| Formula | Symmetry | Case | Functional | Remark | Maximum zone-center phonon frequency (no LO-TO splitting) [cm-1] |
|---|---|---|---|---|---|
| C6H6BrN | P21/m | at 3 GPa | r²SCAN+D3(BJ) | without LO-TO splitting | 3233 |